Task: estimate the DFT (PBEsol) result for CaSnCd2O4 (space group Pm).
Answer: cell volume per atom 16.6 Å³/atom

Q: What does RPA@r2SCAN give for Cr₂V₂C₃ (space group #12)?
A: The enthalpy of formation is -0.33 eV per atom.